DFT results

Compound, Symmetry, System, Theory, Remark, Result, observed
the reaction SiI3* → SiI2* + I* on Ni/Si-terminated NiSi(111), -, -, RPBE//rev-vdW-DF2, not checked against measurements; the surface itself rearranges; a bond is so stretched that an adsorbate may be little more than its pieces, "energy change of the surface reaction, each species adsorbed on its own -0.81 eV", -
amorphous indium gallium zinc oxide with an atomic ratio of In:Ga:Zn = 3:1:1, -, "O atom (neighbours Zn at 1.96 Å (which has 4 O), Zn at 2.03 Å (4 O), In at 2.22 Å (4 O), In at 2.23 Å (5 O); 2.38 Å from the defect) at interstitial H (charge -1; as H on metal; nearest metals In at 1.9 Å, In at 2.0 Å, In at 2.7 Å, Zn at 2.9 Å and In at 3.2 Å)", LAK on r²SCAN geometries, such values missed their lab check; a learned potential made the glass; usually not the lowest form at this charge; includes a lasting rearrangement of the glass, ¹⁷O NMR quadrupolar coupling parameter C_Q -2.65 MHz; EFG asymmetry parameter η 0.60, -
bare Ru(0001), -, "H2O adsorbed on a full inhibitor layer of HCOOH (bound by HCOOH → CHO2* + ½ H2; 7.6 per nm²), 1.57 nm² cell", rev-vdW-DF2//r²SCAN+rVV10, r2SCAN+rVV10 missed its lab check on layers' densities and losses, molecular ΔE_ads (negative for binding) -0.85 eV, -
the bcc W(110) / 4 atomic planes of W2N (fcc metal with ordered N in half of its octahedral holes)(001) / bcc W(110) junction, -, "listed from the bottom up, matched at 8:3:8 surface cells, strained by up to 3%, each crystal's close-packed rows turned from the last one's by 8° then 8°", r2SCAN, an idealized interface; a layer is distorted or partly rebuilt; a lower structure may exist, "interlayer separation, lower tungsten to W2N 2.12 Å; nearest-neighbour W–N spacing (minimum) between the underlying W and the W2N 2.12 Å; shortest W-W distance (between the lower W and the W2N) 2.54 Å", -
θ-CuAl2, I4/mcm, -, r²SCAN+rVV10//rev-vdW-DF2 in VASP, -, E_form -0.16 eV/atom, formation enthalpy = -9.75 kcal/mol (298 K)
diamond cubic silicon, Fd-3m, "tin–vacancy pair, charge +1, spin 1/2, about C2h symmetry, nucleus: Si with 4 Si at 2.36 to 2.39 Å, 3.92 Å from the atom with the most spin, mean of 2 alike", HSE06, sensitive to the k-mesh; the isotropic part lacks core polarization, ²⁹Si Fermi contact term -8.78 MHz; anisotropic part b of the silicon-29 hyperfine interaction (where A∥ = a + 2b) -2.08 MHz, -
gaseous BH3(AsH3)⁺, -, "doublet, cation of: (arsine)trihydridoboron", ωB97X-D3(BJ), -, zero-point energy correction 1.428 eV; harmonic wavenumber of the lowest-frequency vibration 114 cm⁻¹; ω_max (harmonic) 2776 cm⁻¹, -
hydroxylated monoclinic ZrO2(-111) facet bearing 4.5 bridging OH groups per square nanometer, -, "reaction O-H* + Mo(PhEt)2 → O-Mo(PhEt)(PhEt·H)* (Mo(PhEt)2 = bis(ethylbenzene)molybdenum), 1.33 nm² cell, gas at 10 Pa", transition-state theory on HSE06-D3(BJ)//r²SCAN+rVV10, r2SCAN+rVV10 missed its lab check on sticking probabilities; a lower path may exist; with estimated vibrations, "kB T² d ln k/dT for the reaction from the adsorbed state at 250 °C 1.45 eV; log10(k/s⁻¹) from the adsorbed state at 250 °C -0.9; log10 of the reverse rate constant in s⁻¹ at 250 °C 5.8; log10(forward TOF / s⁻¹) at 250 °C, without the back reaction -2.7", -
neutral C atom interacting with a neutral Hg atom in vacuum, -, "lowest electronic state found, relative to the separate atoms", scalar-relativistic ωB97M-V, not checked against measurements, two-body interaction energy at 0.5 Å separation 772.4 eV; two-body interaction energy at 0.6 Å separation 434.7 eV; two-body interaction energy at 0.7 Å separation 249.2 eV; two-body interaction energy at 0.8 Å separation 146.5 eV; two-body interaction energy at 0.9 Å separation 88.49 eV; two-body interaction energy at 1 Å separation 54.55 eV, -
CH3CCH* on Si-terminated Mo3Si(110), -, -, optB88-vdW//rev-vdW-DF2, the same calculation in rev-vdW-DF2 missed its lab check, "E_ads (negative if bound) -2.14 eV; formation energy (reference species: CH4(g), H2(g)) 2.63 eV", -
InGaZnO4 with an amorphous structure, -, "O atom (bonded to 1 In, 1 Ga and 2 Zn; to 1 In, 1 Ga and 1 Zn without the defect; 2.62 Å from the defect) at interstitial H (charge -1; as H on metal; nearest metals Ga at 1.5 Å, Zn at 2.3 Å, Ga at 2.5 Å, Ga at 2.9 Å and Zn at 3.0 Å)", r2SCAN, such values missed their lab check; a learned potential made the glass; the structure isn't a minimum in HSE06; usually not the lowest form at this charge, ¹⁷O NMR quadrupolar coupling parameter C_Q 1.86 MHz; EFG asymmetry parameter η 0.42, -
a single Cu adatom on Mo(110) with Ru in a quarter of its top layer, -, -, RPBE, not checked against measurements; the added element's arrangement is assumed, adatom migration barrier for hopping in the most favorable direction 0.290 eV, -